Ba2NbZrO6 (P4/mmm, No. 123) / GGA-PBE / electronic density of states near the Fermi level (within about 0.4 eV) 0.201 states/eV per atom